Calculated properties

HSE06 gives hexagonal CuGdO₂ (space group #194) (pressure: 1.5 GPa) a magnetic moment per atom of 1.8 μ_B/atom.